Formula  Case  Method  Remark  Solution energy at the lowest site (from the free gas, negative if bound, median over 5 cells) [eV]
standard-density a-SiO2 network prepared by the bond-switch technique  one He atom  PBE0-D3(BJ) on r2SCAN+rVV10 geometries  not checked against measurements; the glass is a bond-switching model  -0.05